Simulation summary

RPBE//rev-vdW-DF2 predicts that the splitting of surface-bound N2H4 into 2 surface-bound NH2 fragments on the (211) face of iridium already carrying 1.8 CH2CHCH2 per square nanometer (slab cell with a surface area of 1.09 nm²) (remark: not checked against measurements) has a ΔE_rxn (species adsorbed separately) of -2.62 eV.
r²SCAN gives an Ir atom dissolved interstitially in amorphous GeSe (q = +3 e, Fermi level in mid-gap, arithmetic mean over the global-minimum sites of the cells) (remark: not checked against measurements; a learned potential made the glass) a dissolution energy relative to bulk Ir of 0.06 eV and a formation energy with μ_Ir set to the energy of an isolated Ir atom of -7.04 eV.
r²SCAN gives a Zn atom (bonded to 4 O; 3.78 Å from the defect) at an O vacancy holding one H (charge -1; as H on metal; the missing O was bonded to 1 In, 1 Ga and 2 Zn; nearest metals Zn at 1.9 Å, Zn at 2.0 Å, Ga at 2.0 Å, In at 2.2 Å and Zn at 2.8 Å) in amorphous 1:3:6 indium-gallium-zinc oxide (remark: not checked against measurements; a learned potential made the glass; it may ionize in a larger cell; metals trap two of the electrons, and in HSE06 such forms are almost never as stable as charge +1; without the cell's charged background, about 0.2 eV higher per unit of positive charge; with the core hole its sign may differ) a Zn 1s binding energy shift in the initial-state approximation, relative to the Zn mean in the pristine film of 0.35 eV and an initial-state Zn 1s core-level shift (CLS) from the same atom's binding energy in the pristine structure of 0.10 eV.
r2SCAN+rVV10 gives the ligand transfer F* + Ga(NMe2)3 → NMe2* + GaF(NMe2)2, which hands NMe2 to the added Al atom (originally bonded to 5 F) on α-AlF3(01-12) with one added AlF3 unit (1.92 nm² cell) (remark: this method missed its lab check on barriers; a higher saddle may lie on the way; the product has a lower form; the saddle may be that of another motion) a max_(i<j) (Ej − Ei) along the reaction path, including desorption of 3.07 eV.
optB86b-vdW on r2SCAN geometries predicts that Ni on V's site in V2AlC (space group P63/mmc) (remark: not checked against measurements) has a solution energy of Ni relative to bulk Ni and bulk V of 1.73 eV.
HSE06 predicts that Zn on Al's site in wurtzite AlN (space group P63mc) (charge +1, spin 1, about Cs symmetry, nucleus: Al with 4 N at 1.87 to 1.93 Å, 1.93 Å from the atom with the most spin) has an e²qQ/h of ²⁷Al of 6.89 MHz, an EFG asymmetry parameter η of 0.01, a ∫(ρ↑ − ρ↓) dV over the atom's Voronoi cell of 0.000 electrons, a s contribution to the site's PAW-sphere spin magnetisation of -0.002 electrons, a local p-channel spin population (PAW-sphere projection) of -0.002 electrons and a d contribution to the site's PAW-sphere spin magnetisation of 0.004 electrons.
r2SCAN molecular dynamics gives a recoiling O atom in hafnium oxide (baddeleyite-type P2_1/c (a < b < c, β = 99°), 4-fold coordinated by Hf, 192 atoms, T = 0 K, PKA direction ~3° from a bond line, directed away from the bonded atom, 43° from the direction toward a bonded neighbour, 129° from c, passing 0.9 Å from the O atom 3.7 Å ahead, one run at E_PKA = 35.7 eV) a primary knock-on atom (PKA) kinetic energy Ek at a simulation time of 27.46 fs of 16.57 eV, a primary knock-on atom (PKA) kinetic energy Ek at a simulation time of 42.23 fs of 5.62 eV, a primary knock-on atom (PKA) kinetic energy Ek at a simulation time of 62.63 fs of 3.58 eV, a primary knock-on atom (PKA) kinetic energy Ek at a simulation time of 93.58 fs of 0.40 eV, a primary knock-on atom (PKA) kinetic energy Ek at a simulation time of 140.97 fs of 0.28 eV and a primary knock-on atom (PKA) kinetic energy Ek at a simulation time of 208.14 fs of 0.41 eV.
rev-vdW-DF2 predicts that an ordered monolayer of the carboxylic acid C13H10O2 (R-COOH → RCOO* + ½ H2, R = biphenyl-4-yl) on bare (111)-oriented silver surface (3.47 × 10¹⁴ molecules/cm², 1 per cell) (remark: this kind of calculation missed its lab check) has a monolayer thickness (top atom of the uncoated surface to top atom of the molecules, excluding H) of 8.9 angstrom.
r²SCAN predicts that an O atom (bonded to 3 In and 1 Ga; 3.66 Å from the defect) at an O vacancy holding one H (charge -1; as H on metal; the missing O was bonded to 3 In and 1 Ga; nearest metals In at 1.6 Å, Ga at 1.7 Å, In at 2.4 Å, In at 2.4 Å and Ga at 3.6 Å) in a-InGaO (In:Ga = 1:1) (remark: such values missed their lab check; a learned potential made the glass; metals trap two of the electrons, and in HSE06 such forms are almost never as stable as charge +1) has a NQCC C_Q for ¹⁷O of 2.42 MHz and an EFG asymmetry parameter η of 0.69.
HSE06 on r2SCAN geometries predicts that hexagonal SiC (4H, P6₃mc) with 1.3×10²¹ Be atoms/cm³ occupying 2.78% of the Si positions (neutral impurity under periodic boundary conditions, hexagonal-layer site surrounded by 4 C, site-symmetry group 3m, cell held at the undoped r2SCAN lattice, without spin-orbit coupling) (remark: not checked against measurements; another form is close in energy, and other methods may prefer it; unreliable, as the coarse k-mesh may polarize the carriers falsely; its carriers are neither clearly free nor bound) has a net magnetisation per impurity atom of 0.50 μ_B, a local magnetic moment of Be of 0.04 μ_B and a magnetic moment μNN on the neighbors of Be of 0.25 μ_B.
RPBE//r2SCAN+rVV10 gives the reaction I* + H* → HI(g) (recombinative desorption) at an adatom and the nearest rest atom (Ge-I and Sn-H) on otherwise clean Ge(111)-2×2 with adatoms (in-plane supercell area 1.66 nm²) (remark: r2SCAN+rVV10 missed its lab check on barriers; the saddle may be that of another motion) an energy barrier of 0.83 eV, an activation energy of the reverse reaction starting from the adsorbed products of -0.06 eV and a ΔE‡_overall, largest rise from any state to a subsequent one, desorption step included of 0.89 eV.
harmonic transition-state theory on r2SCAN+rVV10//rev-vdW-DF2 gives the reaction Al(acac)(CH3)2* → Al(CH3)2* + acac* on Ru(10-11) (acac: acetylacetonate) (remark: the same calculation in rev-vdW-DF2 missed its lab check on barriers; the path may rise further; only an estimate, as no saddle converged) a log10(k1/s⁻¹), forward step, T = 200 °C of -4.7, a log10(k1/s⁻¹), forward step, T = 300 °C of -1.4, a log10(k1/s⁻¹), forward step, T = 400 °C of 1.0, a log10 of the backward rate constant in site⁻¹ s⁻¹ at 300 °C and unit coverages of 2.4 and a log10 of the reactive uptake coefficient per gas-surface collision at T = 300 °C of 0.0.
transition-state theory on PBEsol with r2SCAN+rVV10's prefactor gives a lone Ir atom adsorbed on Au(111) with both in-plane lattice constants expanded by 1.5% (remark: not checked against measurements; functionals disagree on its spin; the prefactor is assumed, and may be tenfold off) an exchange rate per path with a surface atom at 25 °C of 1.2 s⁻¹, an exchange rate per path with a surface atom at 100 °C of 350 s⁻¹, an exchange rate per path with a surface atom at 250 °C of 240000 s⁻¹ and an exchange rate per path with a surface atom at 400 °C of 8.7e+06 s⁻¹.
HSE06 predicts that a vacant Ge site near the interface between a SiO2 layer and the underlying Si0.75Ge0.25(001) held at the in-plane lattice constant of Si (2.1 Å from interface 1 on the Si0.75Ge0.25 side, at a site with 1 Ge and 3 Si nearest neighbours) (remark: one site in one model; one charge is only metastable; the defect moves or rebonds away from this site; includes a wider rearrangement of the stack; its rebonding leaves an atom further out short of a bond; not converged with the cell's size; this method missed its lab check; includes rebonding) has a Franck-Condon relaxation energy in charge state +1 after the vertical transition from +2 of 0.19 eV and a total mass-weighted displacement, +2/+1 of 16.5 amu^½ Å.
optB88-vdW//rev-vdW-DF2 gives the reaction Hf(NH3)F3* → HfF3* + NH3* on Hf/N-terminated HfN(100) (remark: this method puts whole depositions too far uphill) a ΔE_rxn (species adsorbed separately) of -0.17 eV.
rev-vdW-DF2 predicts that the band of the bend of SiH bonded to Ge and two Si (2 modes per cell) beside the reacting site before the step SiH4(g) → SiH3* + H* (at two bonded surface atoms (bare Ge and bare Ge)) on Si(110) surface with all other sites capped by H (1.3 nm² per periodic cell) (remark: not checked against measurements) has an out-of-plane IR intensity per cell of 1.3 km/mol.
r²SCAN gives B trapped at a vacancy of Ti in TiAlN2 (space group I41/amd) (B next to 3 N, one Al atom moved from its own site to a site of Ti) a q_Bader(B) of 2.17 e and a B Bader volume of 2.2 Å^3.
r²SCAN gives Mn_i in ordered Hf0.5Zr0.5O2 (space group P-1, no. 2) (atomically ordered alloy) (remark: this charge state isn't settled) a Mn–O nearest-neighbour bond length for charge +1 of 1.93 angstrom.
PBE0-D3(BJ)/SMD//B3LYP-D4 gives the aqueous-phase reaction between NH2OH and GeH(OH)2(SiH3) forming GeH(OH)2(ONH2) and SiH4 (undissociated solutes at 1 mol L⁻¹ in pure water, no explicit solvent molecules) (remark: checked against only a few measurements) a ΔG of reaction (25 °C) of -15.5 kJ/mol.
LAK on r2SCAN geometries predicts that an O vacancy holding one H (charge 0; with one electron trapped on metals) in amorphous Ga2O3 (remark: not checked against measurements; a learned potential made the glass; such forms are almost never the stable ones; some sites may ionize in a larger cell) has a σ of the entire EPR pattern (In, Ga and H hfs), avg. of 33 sites of 125.4 mT, a square root of the second central moment of the full In, Ga and H EPR hyperfine pattern, minimum over 33 sites of 40.8 mT, a square root of the second central moment of the full In, Ga and H EPR hyperfine pattern, maximum over 33 sites of 207.8 mT and a 1σ variation in the total rms hyperfine broadening of the ESR spectrum by In, Ga and H nuclei over 33 sites of 45.8 mT.
HSE06-D3(BJ)//r2SCAN+rVV10 predicts that the reaction O-InMe2* + H → O-InMe* + CH4 (ligand's removal by a hydrogen atom; following O-H* + InMe3 → O-InMe2* + CH4; the grafted In is bonded to one O and one OH of the surface) on (101)-oriented alpha-cristobalite SiO2 with a silanol number of 4.9 OH/nm2 (all single silanols) (A_cell = 1.63 nm²) (remark: not checked against measurements) has an E_rxn (non-interacting reactants to non-interacting products) of -1.78 eV, an E(adsorbed products before desorption) − E(separated reactants) of -1.96 eV and a gaseous product desorption energy of 0.18 eV.
r2SCAN ΔSCF on r2SCAN+rVV10 geometries gives a C atom (bonded to 3 H and Ga; C-Ga 2.00 Å; one of 2 alike) of intact adsorbed GaMe3 on β-Si3N4 (10-10) with surface densities of 4.5 nm⁻² for NH2 and 4.5 nm⁻² for NH (θ = 0.76 nm⁻²) (remark: its lab check passed, but had no case like this) a C 1s BE (vs. E_vac of the adsorbate-free surface, one-point calibration to experiment) of 287.65 eV.
r²SCAN predicts that an As vacancy near the interface of Al2O3 on cation-terminated In0.5Ga0.5As(001) (4.9 Å into the In0.5Ga0.5As from interface 1, the upper cation-terminated (001) face of In0.5Ga0.5As against Al2O3, at a site bonded to 2 Ga + 2 In) (remark: one site in one model; one charge is only metastable; the defect moves or rebonds away from this site; includes a wider rearrangement of the stack; the same calculation in HSE06 missed its lab check) has a -2/-3 trap level above the In0.5Ga0.5As valence band edge of 0.90 eV.
r2SCAN ΔSCF gives an In atom (neighbours O at 2.01, 2.05, 2.05 and 2.14 Å; nearest metal Ga at 3.25 Å; 2.36 Å from the defect) at an O vacancy (charge +2; the missing O was bonded to 3 In; nearest metals In at 2.2 Å, In at 2.4 Å, In at 2.7 Å, Ga at 2.8 Å and Zn at 3.3 Å) in amorphous In-Ga-Zn oxide (In:Ga:Zn = 2:3:1) (remark: not checked against measurements; a learned potential made the glass; without the cell's charged background, about 0.2 eV higher per unit of positive charge) an In 3d core-level binding energy shift relative to the In average in the defect-free film of 0.29 eV.